Task: estimate the rev-vdW-DF2 result for IrHF5* → IrF5* + H* on Ir(111).
Answer: Ir-H distance in the transition state (breaking bond) 2.07 Å, magnitude of the transition state's imaginary frequency (rigid slab) 518 cm-1, net Bader charge on the adsorbate in the transition state -0.92 e and zero-point correction to the forward barrier -0.08 eV

Q: What does rev-vdW-DF2 give for the reaction IrH(PF3)3* → Ir(PF3)3* + H* on Al/Ir-terminated IrAl(110)?
A: The Ir-H distance in the transition state (breaking bond) is 2.28 Å, the magnitude of the transition state's imaginary frequency (rigid slab) is 412 cm-1, the net Bader charge on the adsorbate in the transition state is -1.04 e and the zero-point correction to the forward barrier is -0.03 eV.